Hf2IrSi2, (100) film, thickness: approx. 8 Å, indexing: ordered cell, substitution: Co for outermost Ir by DFT (PBEsol) => work function φ 4.20 eV
Au8Al(100) surface (C2/m), 17.6 Å thick layer by HSE06 hybrid DFT => work function φ 4.76 eV
IrSnS4 (C2/m), sheet, 4 layers by rVV10 => work function φ 6.32 eV
Pt2Ag5, (100) film, ≈9-Å-thick layer, film plane {310} in the underlying cubic frame, outermost Ag exchanged for Au by r2SCAN meta-GGA => work function φ 5.15 eV
zirconium(IV) telluride (P63mc), sheet, layer count 3 by DFT-LDA (remark: doubtful: the result may have an error that comes from the set-up or the analysis) => work function φ 5.17 eV
Nb2WMo2S10, Re substituting for Mo (site 2 of 2) in a sheet, 1 in 4 by rev-vdW-DF2 => work function φ 6.03 eV
CoNi2B(110) surface (Cmcm), 5.2 Å thick layer by r2SCAN+SOC (remark: doubtful) => work function φ 4.78 eV
Ca3Pd2Au, (110) film, approx. thickness 7 Å, Hg instead of the outermost Au by r2SCAN meta-GGA => work function φ 3.08 eV